SrNiBr6 (R-3) / MS0 / formation energy -1.02 eV per atom